Calculated properties

## Hf4AlPb (I422)
MS-B86bl results
remark: doubtful
Hf₂Pb–Hf₂Al mixing energy (I4/mcm endmembers as reference): -30.77 meV atom⁻¹